Calculated properties

vdW-DF2 gives the Ag2HgGeSeTe3(010) surface (Cm) (13.3 Å slab) a computed direct band gap of 0.425 eV.
HSEsol gives the La4AuBr5(010) surface (C2/m) (4.1 Å slab) (remark: doubtful: the gap is so narrow that the bands may be crossed or inverted) a computed direct band gap of 0.218 eV.
HSE06 hybrid DFT gives HfTiNi2Si2 (R3m) a computed direct band gap of 1.504 eV and a harmonic mean of the directional hole effective masses of 0.671 m_e.
HISS gives the double perovskite La2ZnPtO6(010) surface (5.7 Å slab) a computed direct band gap of 1.449 eV.
HSE06 hybrid DFT predicts that the CaMgF4(010) surface (C2/c) (10.8 Å slab) has a computed direct band gap of 8.811 eV.
HSE06 hybrid DFT gives the beta2-Na2ThF6(10-10) surface (5.2 Å slab) a computed direct band gap of 8.281 eV.
HISS predicts that the Li2CdSiS4(100) surface (I-4) (14.0 Å slab) has a computed direct band gap of 4.271 eV. In experiments on bulk Li2CdSiS4 (orthorhombic, Pmn21), the band gap is 3.76 eV.
DFT-LDA gives TiS2I2 (P-1) a computed direct band gap of 0.712 eV.